First-principles data

At the r²SCAN level, trigonal SnPb2SSe2 (space group P-3m1, No. 164) shows an E_f of -0.59 eV per atom.
According to vdW-DF3-opt2, rhombohedral ordered Cs0.5RbNa1.5As (space group R-3m, No. 166) has an E_f of -0.37 eV per atom.